At the PBEsol level, the (010) surface of Zr3B4 (Immm) (8.8 Å film) shows a DOS near E_F (about ±0.2 eV) of 0.498 states/eV per atom.
At the HSE06 level, the neutral Ge self-interstitial in Sn₅GeSi₄ (Cm, No. 8) (30-atom cell) shows a calculated largest energy gap near the Fermi level of 0.445 eV and a calculated gap between the highest occupied and lowest unoccupied levels of 0.000 eV.
At the HSE06 level, the V₅Al (1 0 0) surface (Cmmm, No. 65) (6.4 Å film) shows a WF of 5.18 eV.
According to r²SCAN, a neutral La vacancy (14-fold site) in La5Ag2Sn (I4/mcm) (32-atom cell) has a DOS near E_F (about ±0.4 eV) of 1.204 states/eV per atom.
At the PBEsol level, a Hf substitutional on Pu in PuRu₂Si₂ (I4/mmm, No. 139) (1 in 5) shows a substitution energy E_sub of 0.11 eV.
According to LDA, the IrPt₃Ni₃ (0001) surface (R-3, No. 148) (8.6 Å film) (remark: doubtful: it includes the strain energy of another functional's geometry) has a γ_surf of 2.52 J m-2.
According to LAK, a neutral W vacancy (next to 8 W) in TiW₇ (Im-3m, No. 229) (32-atom cell, W-rich) (remark: doubtful: it includes the strain energy of another functional's geometry) has an energy of formation of 4.45 eV.
According to r2SCAN+rVV10, the Ru₂PtNiAl₄ (11-20) surface (R-3m, No. 166) (6.3 Å film) has a WF of 4.99 eV.
At the PET-OMat-S (machine-learned potential) level, TaMoSi (Ima2) shows an E_f of -0.45 eV atom⁻¹.
At the MACE-MPA-0 (machine-learned potential) level, HfNb2Mo8 (C2/m) shows a lowest Γ-point phonon frequency excluding acoustic modes (imaginary reported as negative) of 103.3 1/cm.
According to HSE06, Ni2Pd2Au3In2 (Cm) has a DOS near E_F (about ±0.4 eV) of 0.312 states/eV per atom and an energy of mixing ΔE_mix (reference states: Pd₄Au₃In₂ and Ni₄Au₃In₂, both in space group C2/m) of 24.59 meV atom⁻¹.
At the HISS level, rhombohedral perovskite BiAlO₃ shows a calculated largest energy gap near the Fermi level of 4.805 eV and a calculated gap between the highest occupied and lowest unoccupied levels of 4.805 eV.
According to LDA, the (010) surface of PbCd2SeTe2 (Cm) (6.8 Å film) has a valence band maximum below the vacuum level of 5.21 eV.
According to HSE06+D3, a sheet of WMoSe2Te2 (C2/m) (2 layers) has a calculated band gap of 1.33 eV.
According to TPSS, Sn2Ge3 (I41) has a DOS near E_F (about ±0.4 eV) of 0.058 states/eV per atom.
According to r2SCAN+D3(BJ), Ca₃Lu₄O₉ (R3, No. 146) has a calculated largest energy gap near the Fermi level of 4.186 eV and a calculated gap between the highest occupied and lowest unoccupied levels of 4.186 eV.
At the MVS level, the RbSrCl₂Br (1 0 0) surface (P4/mbm, No. 127) (3.8 Å film) shows a calculated E_g^dir of 5.396 eV.
At the HSE06 level, CrNi₃S₄ (P-43m, No. 215) (remark: doubtful) shows a calculated band gap of 0.00 eV.
According to PBEsol, the Ca₂Pt₂In (1 0 0) surface (C2/c, No. 15) (19.3 Å film) has a γ_surf of 1.12 J m-2.
At the PET-OMat-S (machine-learned potential) level, Ta4MnNb5Ni2 (C2/m) shows a shear sound speed (polycrystalline) of 2.320 km s⁻¹ and a θ_D from the mean sound velocity of 303.7 K.
At the HSE06+D3 level, a sheet of GaTe (R-3m) (2 layers) shows a nearest-neighbor distance averaged over all atoms of 2.554 Å, a z_max − z_min of the atomic positions of 13.53 Å and an average interlayer spacing of 8.590 Å.
At the r2SCAN+D3(BJ) level, a sheet of YHBrI (P-3m1) (3 layers) shows a cleavage energy E_cl of 0.25 J m-2.
At the r2SCAN+D3(BJ) level, a sheet of VSn3S3Se5 (Pm) (1 layer) shows a calculated band gap of 0.00 eV.
At the MS-PBEl level, Os substituting for Fe (13-fold site) in Fe5Al8 (I-43m) (1 in 10) shows a DOS near E_F (about ±0.4 eV) of 0.363 states/eV per atom, an electron spin polarization in an energy window around E_F of -39.18 % and a highest spin magnetic moment among all atomic sites of 2.282 Bohr magnetons.